According to r2SCAN, NiIn<sub>4</sub>C<sub>2</sub> [C2/m, monoclinic] has an E<sub>f</sub> of -0.04 eV atom⁻¹.

At the the learned potential PET-MAD, at its own relaxed structure and not DFT's level, ScIn<sub>2</sub>O<sub>2</sub> [R-3m, rhombohedral] shows an equilibrium volume predicted by a machine-learned interatomic potential of 17.14 Å^3/atom, a MLIP formation energy (MLIP-relaxed structures) of -2.190 eV atom⁻¹ and a ML-potential decomposition energy (negative if stable, all structures relaxed with the same potential) of 57 meV per atom.